First-principles data

| formula | symmetry | case | theory | remark | thermal expansion coefficient along the c axis at 300 K [10⁻⁶/K] |
|---|---|---|---|---|---|
| delafossite AgAlO2 | R-3m | at 12 GPa | DFT-r2SCAN | doubtful: two programs disagree under PBEsol | -0.920 |